According to DFT-r2SCAN, Si substituting for Ga in ScGaN2 in P3m1 (1 in 9) has an energy of substitution of 0.11 eV.
According to DFT-r2SCAN, Ge on the Sn site (Ge_Sn) (4-fold site) in Sn2Ir2Ba in Cmme, No. 67 (1 in 12) has an energy of substitution of 0.06 eV.
According to rev-vdW-DF2, Sn on the In site (Sn_In) (6-fold site) in In3S4 in I41/amd, No. 141 (1 in 12) (remark: doubtful: it includes the strain energy of another functional's geometry) has an energy of substitution of 0.26 eV.
According to DFT-r2SCAN, As on the Se site (As_Se) (site 4 of 6) in Zn2Cd3MgSe6 in Cm, No. 8 (1 in 18) has an energy of substitution of 2.41 eV.
According to MACE-MPA-0 (machine-learned potential), Ga on the Zn site (Ga_Zn) (4-fold site) in Al4InZn3Sr2 in C222, No. 21 (1 in 9) has an energy of substitution of -0.20 eV.
According to GAM, Bi on the Si site (Bi_Si) (site 1 of 4) in Ge3Si in P3m1, No. 156 (1 in 12) (remark: doubtful: it includes the strain energy of another functional's geometry) has an energy of substitution of 1.05 eV.
According to DFT-HSE06, Ti on the Zr site (Ti_Zr) in ZrSc2S3 in P63/mmc, No. 194 (1 in 6) (remark: doubtful: the cells may differ in a second way, such as a distortion that only some of them made, so their differences needn't come from the stated change) has an energy of substitution of 0.76 eV.
According to DFT-PBEsol, Mo on the Ti site (Mo_Ti) (14-fold site) in Ti3SiC in Cmcm, No. 63 (1 in 18) has an energy of substitution of 0.51 eV.
According to DFT-HSE06, Cd substituting for Mn (4-fold site) in CuMn5S8 in I-4m2 (1 in 10) (remark: doubtful: it includes the strain energy of another functional's geometry) has an energy of substitution of 0.46 eV.
According to DFT-r2SCAN, As on the P site (As_P) in Ba4GeP in P4/mmm, No. 123 (1 in 4) has an energy of substitution of -0.27 eV.
According to DFT-PBEsol, Sn on the Sb site (Sn_Sb) in Ga2Hf5Sb in Fmmm, No. 69 (1 in 4) has an energy of substitution of 0.49 eV.
According to DFT-PBEsol, Zn on the Al site (Zn_Al) in AlIn2Sb3 in Cmc21, No. 36 (1 in 4) has an energy of substitution of 0.18 eV.
According to DFT (LDA), Ga on the B site (Ga_B) in In2Ru2LaB in P4/mmm, No. 123 (1 in 4) (remark: doubtful: it includes the strain energy of another functional's geometry) has an energy of substitution of 0.09 eV.
At the DFT (LDA) level, Ni on the As site (Ni_As) in luzonite Cu3AsS4 (1 in 5) (remark: doubtful: it includes the strain energy of another functional's geometry) shows an energy of substitution of -0.35 eV.
At the r2SCAN+rVV10 level, Cu substituting for Pt in MnPt2Ag in P2/m (1 in 16) (remark: doubtful: it includes the strain energy of another functional's geometry) shows an energy of substitution of 0.57 eV.
According to DFT-PBEsol, As on the P site (As_P) in BaSiP2O8 in C2/m, No. 12 (1 in 8) (remark: doubtful: the cell isn't fully relaxed) has an energy of substitution of 4.14 eV.
According to r2SCAN+rVV10, Hg on the Sb site (Hg_Sb) in rhombohedral antimony telluride (1 in 14) has an energy of substitution of 0.34 eV.
According to DFT-HSE06, Bi substituting for Sn (next to 3 Cu and 3 Ni) in Ni2AuCuSn4 in P-3m1 (1 in 16) has an energy of substitution of 0.27 eV.
At the DFT-r2SCAN level, Sn substituting for Sb (5-fold site) in Sr2MgIr4Sb3 in P-4m2 (1 in 12) shows an energy of substitution of 0.15 eV.
At the WC level, Pt substituting for Cu in Cu2CdGeTe4 in I-42m (1 in 8) (remark: doubtful: it includes the strain energy of another functional's geometry) shows an energy of substitution of 0.42 eV.
According to DFT-PBEsol, V substituting for Ti in TiMnPtAl in F-43m (1 in 8) has an energy of substitution of 1.07 eV.
According to MACE-MPA-0 (machine-learned potential), C on the N site (C_N) (3-fold site) in BaN3Cl in P21/m, No. 11 (1 in 18) has an energy of substitution of 1.93 eV.
According to DFT-PBEsol, Lu substituting for La in La3BiO6 in R-3 (1 in 12) has an energy of substitution of 0.07 eV.
According to DFT-r2SCAN, Pb substituting for In (site 3 of 4) in In4NP2As in P1 (1 in 16) has an energy of substitution of 0.95 eV.